Computed values

## gaseous [Cd(NH2)2]2
PBE0-D3(BJ) results
shortest Cd-N distance, centre to ligand: 2.042 Å
upper end of the range of central Cd to ligand N distances: 2.225 Å
IAO net atomic charge on the central cadmium atom: 1.34 e
Bader partial charge on the Cd centre: 1.04 e
spacing between the two central atoms: 3.307 Å